Calculated properties

Within B3LYP-D4/C-PCM, the wet-etch step in which aqueous OH⁻ and N(CH$_3$)$_4$⁺ together break the Si-Ge bond of the SiGe model SiH(GeH$_3$)$_2$-GeH$_3$ (3 additional explicit water molecules, 1 M preassociated etchant, associative pathway) (remark: this method missed its lab check; ωB97M-V's barriers for Ge and SiGe are far above those from measured etch rates) is found to have a Gibbs energy rise at 25 °C (between the two points that set ωB97M-V's barrier) of 60.5 kJ/mol.
Within B3LYP-D4/C-PCM, the aqueous cleavage of the Si-O bond of SiF-O at a corner of the prism Si6O9, on the edge between its two triangles, whose other corners bear H (a cluster model of SiO2) by water (helped by H3PO4) (3 further explicit waters, etchant at 1 mol/L, associative path) (remark: this method missed its lab check) is found to have a Gibbs energy rise at 25 °C (between the two points that set ωB97M-V's barrier) of 52.6 kJ/mol.
the aqueous etch step in which water breaks the Si-H bond of Si(SiH$_3$)$_2$F-H (cluster model for silicon) with the aid of NH$_3$ (extra explicit waters: 3, etchant: 1 M, mechanism: associative) was studied in B3LYP-D4/C-PCM (remark: this method missed its lab check), where its Gibbs energy rise at 25 °C (between the two points that set ωB97M-V's barrier) equals 58.2 kJ/mol.
the aqueous cleavage of the Si-O bond of Si(OSiH3)2(CH3)-OSiH3 (a cluster model of a low-k organosilicate) by water (helped by acetic acid) (extra explicit waters: 3, etchant: 1 M, mechanism: associative) was studied in B3LYP-D4/C-PCM (remark: this method missed its lab check), where its Gibbs energy rise at 25 °C (between the two points that set ωB97M-V's barrier) equals 97.6 kJ/mol.
the cleavage of the Hf-O bond in Hf(OH)$_3$-OSi(OH)$_3$ (a model cluster for Hf silicate) by aqueous H$_3$PO$_4$ (3 extra explicit H2O, [etchant] = 1 M, incoming ligand coordinates to the metal first) was studied in B3LYP-D4/C-PCM (remark: this method missed its lab check; the metal has fewer neighbors than in many solids, so may react far more easily than its film; the metal may hold too few waters; ωB97M-V's barriers on metals are below measured ones; forms with a further bridge, which can be much lower, were left out), where its Gibbs energy rise at 25 °C (between the two points that set ωB97M-V's barrier) equals 34.1 kJ/mol.
Within B3LYP-D4/C-PCM, H$_2$O$_2$-induced Ti–N bond breaking without O–O dissociation at an oxidized titanium nitride surface in water (cluster model: TiF$_3$-NH$_2$) (3 extra explicit H2O, [etchant] = 1 M, incoming ligand coordinates to the metal first) (remark: this method missed its lab check; the metal has fewer neighbors than in many solids, so may react far more easily than its film; the metal may hold too few waters; ωB97M-V's barriers on metals are below measured ones) is found to have a Gibbs energy rise at 25 °C (between the two points that set ωB97M-V's barrier) of 39.9 kJ/mol.
Within B3LYP-D4/C-PCM, the aqueous cleavage of the Si-Si bond of Si(SiH3)(OH)2-SiH3 (a cluster model of silicon) by OH⁻ (1 further explicit water, etchant at 1 mol/L, associative path) (remark: this method missed its lab check; with so few waters the barrier may be far off) is found to have a Gibbs energy rise at 25 °C (between the two points that set ωB97M-V's barrier) of 49.9 kJ/mol.
Within B3LYP-D4/C-PCM, the aqueous cleavage of the Si-O bond of Si(OH)2F-OH by two HF (3 additional explicit water molecules, 1 M preassociated etchant, associative pathway) (remark: this method missed its lab check) is found to have a Gibbs energy rise at 25 °C (between the two points that set ωB97M-V's barrier) of 45.2 kJ/mol.
the cleavage of the Ti–O bond of the titanium silicate cluster model TiF$_3$-OSi(OH)$_3$ by HF$_2$⁻ in water (3 extra explicit H2O, [etchant] = 1 M, incoming ligand coordinates to the metal first) was studied in B3LYP-D4/C-PCM (remark: this method missed its lab check; the metal has fewer neighbors than in many solids, so may react far more easily than its film; the metal may hold too few waters; ωB97M-V's barriers on metals are below measured ones; forms with a further bridge, which can be much lower, were left out), where its Gibbs energy rise at 25 °C (between the two points that set ωB97M-V's barrier) equals 30.1 kJ/mol.
the aqueous oxidation of the Ge-Si bond of Ge(OH)2-Si on an edge of a ten-atom cage cut from silicon and capped with H, as on a (100) face, with Si elsewhere (a cluster model of SiGe) by H2O2 (stepwise oxidation mechanism, 3 additional explicit waters, etchant concentration 1 mol/L) was studied in B3LYP-D4/C-PCM (remark: this method missed its lab check; ωB97M-V's barriers for Ge and SiGe are far above those from measured etch rates), where its Gibbs energy rise at 25 °C (between the two points that set ωB97M-V's barrier) equals 64.6 kJ/mol.
Within B3LYP-D4/C-PCM, the aqueous cleavage of the Si-Si bond of SiHF-Si on an edge of a ten-atom cage cut from silicon and capped with H, as on a (100) face (a cluster model of silicon) by acid hydrolysis with H3O⁺ (3 further explicit waters, etchant at 1 mol/L, associative path) (remark: this method missed its lab check; probably too high, as the hydronium must stay beside the bond) is found to have a Gibbs energy rise at 25 °C (between the two points that set ωB97M-V's barrier) of 166.4 kJ/mol.
Within B3LYP-D4/C-PCM, the cleavage of the Si–N bond in the silicon nitride model cluster Si(NHSiH$_3$)(OH)$_2$-NHSiH$_3$ by aqueous OH⁻ in the presence of N(CH$_3$)$_4$⁺ (3 additional explicit water molecules, 1 M preassociated etchant, associative pathway) (remark: this method missed its lab check; ωB97M-V's Si-N barriers are far below those from measured etch rates) is found to have a Gibbs energy rise at 25 °C (between the two points that set ωB97M-V's barrier) of 80.5 kJ/mol.
Within B3LYP-D4/C-PCM, NH$_3$-facilitated water attack on cluster-modeled In$_2$O$_3$ (In(OH)$_2$(H$_2$O)-OIn(OH)$_2$(H$_2$O)) with In-O bond rupture in an aqueous medium (microsolvated by 3 additional H2O, c(etchant) = 1 mol/L, bond hydrolysis) (remark: this method missed its lab check; rough, as its top isn't a saddle; the metal has fewer neighbors than in many solids, so may react far more easily than its film; the metal may hold too few waters; ωB97M-V's barriers on metals are below measured ones; forms with a further bridge, which can be much lower, were left out) is found to have a Gibbs energy rise at 25 °C (between the two points that set ωB97M-V's barrier) of 21.3 kJ/mol.
the reaction Si(SiH$_3$)(OH)$_2$-SiH$_3$ + H2O (Si-Si cleavage, aqueous, Si cluster model) (in water alone, 1 additional explicit solvent water, associative mechanism) was studied in B3LYP-D4/C-PCM (remark: this method missed its lab check), where its Gibbs energy rise at 25 °C (between the two points that set ωB97M-V's barrier) equals 117.7 kJ/mol.
Within B3LYP-D4/C-PCM, the aqueous cleavage of the Si-O bond of Si-OH at a bridgehead of the cage Si(OSiH2O)3SiH (a cluster model of SiO2) by H3PO4 (extra explicit waters: 3, etchant: 1 M, mechanism: associative) (remark: this method missed its lab check) is found to have a Gibbs energy rise at 25 °C (between the two points that set ωB97M-V's barrier) of 55.7 kJ/mol.
HF-mediated Si–O bond scission in the SiO$_2$ model cluster Si(OH)F$_2$-OSiH$_3$ in water (extra explicit waters: 4, etchant: 1 M, mechanism: associative) was studied in B3LYP-D4/C-PCM (remark: this method missed its lab check), where its Gibbs energy rise at 25 °C (between the two points that set ωB97M-V's barrier) equals 38.6 kJ/mol.
aqueous Al-N scission with the HF/H$_3$O⁺ pair as the etchant (Al(NH$_2$)$_2$(NH$_3$)-NHAl(NH$_2$)$_2$(NH$_3$) cluster for AlN) (3 more waters included explicitly, 1 mol dm⁻³ etchant with its components already associated, metal first takes up the new ligand) was studied in B3LYP-D4/C-PCM (remark: this method missed its lab check; the metal has fewer neighbors than in many solids, so may react far more easily than its film; the metal may hold too few waters; ωB97M-V's barriers on metals are below measured ones; forms with a further bridge, which can be much lower, were left out), where its Gibbs energy rise at 25 °C (between the two points that set ωB97M-V's barrier) equals 70.2 kJ/mol.
Within B3LYP-D4/C-PCM, the aqueous cleavage of the Al-N bond of Al(NH2)2(NH3)-NHAl(NH2)2(NH3) (a cluster model of AlN) by H3PO4 (3 further explicit waters, etchant at 1 mol/L, a path on which the metal first binds the new group) (remark: this method missed its lab check; the metal has fewer neighbors than in many solids, so may react far more easily than its film; the metal may hold too few waters; ωB97M-V's barriers on metals are below measured ones; forms with a further bridge, which can be much lower, were left out) is found to have a Gibbs energy rise at 25 °C (between the two points that set ωB97M-V's barrier) of 48.1 kJ/mol.
the aqueous cleavage of the Si-N bond of Si(NH2)(OH)2-N(SiH3)2 (a cluster model of silicon nitride) by HF with H3PO4 (3 further explicit waters, etchant at 1 mol/L, its parts already together, associative path) was studied in B3LYP-D4/C-PCM (remark: this method missed its lab check; probably overstates the barrier, as another protonated group would leave first; ωB97M-V's Si-N barriers are far below those from measured etch rates), where its Gibbs energy rise at 25 °C (between the two points that set ωB97M-V's barrier) equals 11.0 kJ/mol.
Within B3LYP-D4/C-PCM, the Si-Si bond rupture of Si(OH)F-Si under attack by water (with help from H$_3$PO$_4$) in aqueous solution, on an edge of a ten-atom cage of silicon with H caps, as on a (100) face (cluster model) (extra explicit waters: 3, etchant: 1 M, mechanism: associative) (remark: this method missed its lab check) is found to have a Gibbs energy rise at 25 °C (between the two points that set ωB97M-V's barrier) of 98.4 kJ/mol.